Simulation summary

When a (010) slab of ordered Mg0.5Cd0.25Zn0.25Se (space group Cm, No. 8) (6.3 Å thin film) is calculated with DFT-r2SCAN, the theoretical energy band gap is 2.8 eV.
When a (100) slab of Ba2HfSe4 (space group I4/mmm, No. 139) (10.2 Å thin film) is calculated with HISS, the theoretical energy band gap is 2.3 eV.